[transition-state theory on rev-vdW-DF2//r2SCAN+rVV10 (no better than guessing on published processes)] bare Cu(111) versus amorphous HfO2 with 6.7 OH per nm², initial uptake of (cyclopentadienyl)tris(dimethylamido)hafnium after the inhibitor butanethiol (100 Pa; a layer with a one-molecule gap in each cell wherever it stays), precursor at 10 Pa (remark: this method missed its lab check on sticking probabilities; first steps on ideal surfaces, not a film's selectivity; one patch of a glass that a learned potential made; this approach missed its lab check on selectivity; uptake on Cu(111) is rough; uptake on HfO2 is rough): log10 of the relative uptake rate on Cu(111) versus HfO₂ at 150 °C = -26.3, log10 of the relative uptake rate on Cu(111) versus HfO₂ at 250 °C = -20.4